First-principles data

DFT-LDA gives polar orthorhombic (Pca21) ZrO2 (-1% biaxial strain relative to the polar phase's (001) plane, lowest-energy orientation for this phase) (remark: not checked against measurements) a relative energy with respect to the ferroelectric Pca2_1 film of 0.0 meV per formula unit.

r2SCAN on r2SCAN+rVV10 geometries predicts that the 180° domain wall on (010) in polar orthorhombic (Pca21) Hf0.986Si0.014O2 (with the tetragonal pattern kept and the polar layers in register, one random arrangement of 216 sites) (remark: not checked against measurements; the walls aren't all flat; a lower form on the path isn't counted) has a wall energy of 300 mJ/m².

harmonic transition-state theory on r2SCAN+rVV10//rev-vdW-DF2 predicts that SiCl2N(CH3)2(a) → N(CH3)2(a) + SiCl2(a), CoSi(100), Co/Si termination (remark: the same calculation in rev-vdW-DF2 missed its lab check on barriers; the slab's lower magnetic state isn't used) has a base-10 logarithm of the forward reaction rate constant in s⁻¹ at 200 °C of 4.1, a base-10 logarithm of the forward reaction rate constant in s⁻¹ at 300 °C of 5.8, a base-10 logarithm of the forward reaction rate constant in s⁻¹ at 400 °C of 7.0 and a log10 of the reverse reaction rate per site in s⁻¹ at unit coverages and 300 °C of 8.6.

LAK on r2SCAN geometries predicts that an O atom (bonded to 1 In and 3 Zn; 2.75 Å from the defect) at an O vacancy holding two H (charge 0; as two H on metals; the missing O was bonded to 1 Ga and 2 Zn; nearest metals Ga at 1.8 Å, Zn at 2.0 Å, Zn at 2.8 Å, In at 2.9 Å and Ga at 3.7 Å) in low-density amorphous structure of InGaZnO4 at 4.75 grams per cubic centimetre (remark: such values missed their lab check; a learned potential made the glass) has a nuclear quadrupole coupling constant C_Q of ¹⁷O of -1.87 MHz.

r2SCAN+rVV10 predicts that a C atom (in C7H6O; bonded to H, O and C, and to Si of the surface) of reacted benzaldehyde (inserted into a surface Si-Si bond) on Cl–Si(100)(2×1) with one Si–Cl bond per dimer atom (adsorption density 0.85 nm⁻²) (remark: other products may be lower) has a d(C–H) of 1.10 Å, a d(C–O) of 1.44 Å, a d(C–C) of 1.50 Å, an interatomic distance of the C-Si bond (adsorbate to substrate) of 1.90 Å and a vertical offset Δz from the highest non-H atom of the pre-adsorption surface of -0.5 Å.

RPBE//rev-vdW-DF2 predicts that dissociation of adsorbed SiHF2 into SiF2* and H* on Si-terminated t-WSi2(112) (tetragonal) (remark: not checked against measurements) has an energy change of the surface reaction, each species adsorbed on its own of -0.08 eV.

RPBE on r2SCAN geometries predicts that substitutional Bi on the Pt site at the (111) intrinsic stacking fault in platinum (Pt) (Fm-3m) (remark: not checked against measurements) has an E_seg at the site nearest the fault plane, negative for binding of -0.321 eV.

rev-vdW-DF2 gives adsorbed CF2O on Ir(111) a change in zero-point energy upon adsorption of 0 eV, a net atoms-in-molecules (AIM) charge of the adsorbate of -0.66 e, an adsorption-induced work function shift Δφ for a surface area of 1.03 nm² per adsorbate of 0.34 eV and a highest harmonic vibrational frequency of the adsorbate of 1000 cm-1.

r2SCAN+rVV10 predicts that Zn/Ta co-doped rocksalt GaN with 4.17% Zn and 2.08% Ta on the cation sites (fully relaxed Ga45Zn2TaN48 supercell, one special quasi-random structure) has an effective coordination number (ECN) of N of 5.9 and a mean bond distance of N to its bonded neighbours of 2.108 Å.

GGA-PBEsol gives an interstitial Ar atom (Ar_i) in hexagonal lanthanum sesquioxide (lowest-energy structure on the migration pathway) (remark: a rival form or path lies close; not checked against measurements) an Ω_rel at q = 0 of 12.3 Å^3.

HSE06 ΔSCF on r2SCAN+rVV10 geometries predicts that an O atom (bonded to Mo, and to Al of the surface) of intact adsorbed MoOCl4 on bare α-Al2O3(0001) (coverage 0.73 per nm²) (remark: not checked against measurements; partly dissociated, with a bond stretched by over 18%; a bond of the surface opens; less sure, as electrons probably drifted into a level that the hole pulls down) has an O 1s binding energy shift relative to O bonded to Mo in gas-phase MoOCl4 of -1.68 eV.

r2SCAN meta-GGA gives H_i in a-In-Ga-O (In:Ga = 1:5) (charge: -1, H–Ga bond: 1.74 Å, H–In bond: 1.95 Å, nearest O to H: 2.43 Å) (remark: a learned potential made the glass; this method's wavenumbers just missed their lab check) a highest hydrogen mode frequency, harmonic of 1276 cm-1 and a net atomic charge of H from Bader analysis of -0.46 e.

PBE0-D3(BJ) predicts that the gas-phase reaction SiCl(NMe2)3 → Si(NMe2)3 + Cl has a bond dissociation enthalpy (BDE) at 298 K of 485.8 kJ mol⁻¹ and a reaction entropy ΔS_r (298 K, 1 bar) of 142 J/(mol K).

HSE06 on r2SCAN+rVV10 geometries gives wurtzite AlN with Sc on 27.1% of the cation sites ((0001) film at 0% biaxial strain, one quasi-random Al35Sc13N48 cell) (remark: this method missed its lab check) a theoretical band gap (counting any defect levels) of 4.79 eV.

GGA-PBEsol gives polar o-HfO2 with 6.25% of the cations replaced by Si ((001) film, -3% biaxial strain, one Hf30Si2O64 SQS) (remark: not checked against measurements) a cell length a of 5.107 Å, a b-axis lattice constant of 4.838 Å and a c-axis length of 5.134 Å.

rev-vdW-DF2//r2SCAN+rVV10 gives the etch step (*O)3Hf(OH) + HCl(g) → (*O)3HfCl + H2O(g) (HCl replacing OH; Hf in place of the reacting Si atom) on α-cristobalite SiO2(101) with 4.9 single silanols per nm² (1.63 nm² cell) (remark: not checked against measurements; a lower adsorbed state, with the proton already passed, may exist) an initial-state adsorption energy E_ad (negative for binding) of -0.49 eV.